First-principles data

Compound, Space group, Case, Theory, Remark, Result
trigonal MgHg2Zn3Te6, "P3m1, No. 156", "Cd-for-Hg substitution (Cd(Hg)) (site 2 of 2), site fraction 1/8", r2SCAN+D3(BJ)-ATM, -, substitutional energy -0.73 eV
orthorhombic Li3NpO4, "Fmmm, No. 69", "Mg-for-Li substitution (Mg(Li)) (site 1 of 3), site fraction 1/12", DFT (PBEsol), -, lattice parameter a 6.323 Å; b-axis lattice constant 8.216 Å; c 12.79 Å; ⟨d⟩ from the doped site to its 6 NNs 2.129 Å; volume change per atom 0.719 %
trigonal Ta2W9Mo, "P-3m1, No. 164", -, DFT (PBEsol), -, cell volume per atom 15.9 Å³/atom
monoclinic MnNiV2O7, "C2, No. 5", -, r2SCAN meta-GGA, not the ground state, mass per unit volume 4.123 g/cm³; mean NN distance 1.774 Å; lattice parameter a 6.345 Å; b-axis lattice constant 8.556 Å; c 4.975 Å; cell angle beta (conventional cell) 102.4 degrees